Calculated properties

compound & system & method & remark & 0 K thermochemical limit for the reaction [eV] \\
\hline
reaction BH(OH₂)(g) + e⁻ → B(OH₂)(g) + H⁻(g) & - & PBE0-D3(BJ)//ωB97X-D3(BJ) & not checked against measurements; a structure keeps a stray imaginary mode; the neutral has a lower form & 2.88 \\
OH⁺ + Os(OH) + 2e⁻ fragmentation channel of gas-phase Os(OH)₂ under electron impact & - & B2GP-PLYP-D3(BJ)//ωB97X-D3(BJ) & not checked against measurements; a ground state's spin is unsure & 17.24 \\
polar dissociation of an isolated CF₃COOH molecule to CF₂C(O)OH⁺ and F⁻ by electron impact & parent molecule: trifluoroacetic acid & PBE0-D3(BJ)//ωB97X-D3(BJ) & not checked against measurements & 10.62 \\
gas-phase ion-pair formation e⁻ + Si(SiMe3)Cl3 → Si(SiMe3)Cl2⁺ + Cl⁻ + e⁻ & - & B2GP-PLYP-D3(BJ)//ωB97X-D3(BJ) & not checked against measurements & 7.76 \\
gas-phase dissociative ionization e⁻ + PMe2(SMe) → PMe(SMe) + CH3⁺ + 2 e⁻ & - & CCSD(T)//ωB97X-D3(BJ) & not checked against measurements & 12.69 \\
InH(NiPr₂) + H⁺ + 2e⁻ channel in the electron ionization of gas-phase InH₂(NiPr₂) & - & ωB97M-V//ωB97X-D3(BJ) & not checked against measurements & 16.52 \\
gas-phase dissociative ionization e⁻ + ZnEt2(SMe2) → ZnEt2 + Me2S⁺ + 2 e⁻ & - & ωB97M-V//ωB97X-D3(BJ) & not checked against measurements & 8.86 \\
RuO₂F₂ + O⁺ + 2e⁻ channel in the electron ionization of gas-phase RuO₃F₂ & - & B2GP-PLYP-D3(BJ)//ωB97X-D3(BJ) & not checked against measurements; the double hybrid and the other functionals disagree & 14.58 \\
the gas-phase dissociative ionization e⁻ + C2F5Cl → CF2Cl + CF3⁺ + 2 e⁻ & parent molecule: chloropentafluoroethane & ωB97M-V//ωB97X-D3(BJ) & - & 12.94 \\
gas-phase dissociative electron attachment e⁻ + InCl3(py) → InCl2(py)⁻ (as loosely held pieces) + Cl & py: pyridine & B2GP-PLYP-D3(BJ)//ωB97X-D3(BJ) & not checked against measurements & 1.30 \\
Ir(PF₃)⁺ + CO + 2e⁻ channel in electron ionization of gas-phase Ir(CO)(PF₃) & - & PBE0-D3(BJ)//ωB97X-D3(BJ) & not checked against measurements & 10.40 \\
ReO(NH₂) + O⁺ + 2e⁻ channel in the electron ionization of gas-phase ReO₂(NH₂) & - & CCSD(T)//ωB97X-D3(BJ) & not checked against measurements; a large triples correction & 20.79 \\
the gas-phase dissociative ionization e⁻ + WOF4 → WF4 + O⁺ + 2 e⁻ & - & CCSD(T)//ωB97X-D3(BJ) & not checked against measurements & 20.63 \\
gas-phase dissociative ionization e⁻ + ZrCl3(OiPr) → ZrCl3⁺ + OiPr + 2 e⁻ & - & B2GP-PLYP-D3(BJ)//ωB97X-D3(BJ) & not checked against measurements & 13.08 \\
the gas-phase ion-pair formation e⁻ + SiH(NH2) → Si(NH2)⁺ + H⁻ + e⁻ & - & ωB97M-V//ωB97X-D3(BJ) & not checked against measurements & 9.11 \\
gas-phase dissociative attachment (e + CH₃CF₂CH₃ → CH₃⁻ + CH₃CF₂) & parent molecule: 2,2-difluoropropane & CCSD(T)//ωB97X-D3(BJ) & not checked against measurements & 4.03 \\